The (100) face of Bi2Te3 in Pnma, orthorhombic was studied in band alignment (HSE06, as a correction to r²SCAN+rVV10), where its HER driving force of conduction-band electrons at pH 7 from HSE06 equals -0.08 eV, its HSE06 driving force for water oxidation at pH 7 equals -0.45 eV and its HSE06 limiting driving force for water splitting at pH 7 on the most stable surface equals -0.45 eV.